Simulation summary

DFT (r2SCAN) run on Fe2BiO (space group #141) finished: shear modulus = 26 GPa, Young's modulus = 71 GPa
r2SCAN+U run on Mn2MoF7 (space group #20) finished: shear modulus = 25 GPa, Young's modulus = 68 GPa
r2SCAN+U run on Sr(VO)2(PO4)2 (space group Fdd2) finished: shear modulus = 67 GPa, Young's modulus = 169 GPa
r2SCAN+rVV10 run on polylithionite-1M (KLi2AlSi4O10F2) (space group #5) finished: shear modulus = 36 GPa, Young's modulus = 91 GPa
DFT (r2SCAN) run on tetragonal magnesium hydride finished: shear modulus = 38 GPa, Young's modulus = 92 GPa
DFT (r2SCAN) run on Cs2ZrMoO6 (space group Fm-3m) finished: shear modulus = 90 GPa, Young's modulus = 227 GPa
DFT (r2SCAN) run on CuAu-type NiPt finished: shear modulus = 100 GPa, Young's modulus = 263 GPa
DFT (r2SCAN) run on CeMnFeB6 (space group #44), nonmagnetic calculation finished: shear modulus = 189 GPa, Young's modulus = 453 GPa